Q: What does r2SCAN give for tetragonal Mg5FeNi2O8 (P4/mmm) (remark: not the ground state)?
A: The polycrystalline transverse sound velocity is 4.768 km/s and the θD from elastic constants is 748.1 K.

Task: estimate the PBEsol result for hexagonal CdAl2C (P63/mmc) (on the lattice of GaAl2C).
Answer: theoretical band-gap energy 0.00 eV

Task: estimate the HSE06 result for rhombohedral Mn2V3AlS8 (R-3m).
Answer: total magnetic moment per atom 0.29 μB per atom

Q: What does HSE06+D3(BJ) give for C2N4O4Se3 (C2/c) (on the lattice of C2N4O4S3)?
A: The theoretical direct gap Eg,dir is 1.755 eV and the directionally averaged hole effective mass (harmonic mean) is 2.877 m0.